Simulation summary

Task: estimate the r²SCAN result for Sr2PbO4 (Pbam).
Answer: magnetic moment per atom 0.0 μB/atom

Q: What does GGA-PBE give for Zn2ThLiSi2 (P-3m1)?
A: The magnetic moment per atom is 0.0 μB/atom.

Task: estimate the r²SCAN+U+rVV10 result for VScCl6 (C2/c).
Answer: calculated minimum direct band gap 1.55 eV

Q: What does r²SCAN give for Zn2Rb2O3 (C2/m)?
A: The formation energy per atom is -1.5 eV atom⁻¹.